- Cs1 Sc1 Se3 Sn1 (space group Cmcm, No. 63), anion: Se: r²SCAN+rVV10 energy change on hydrolysis to give H2Se -0.54 eV per H₂O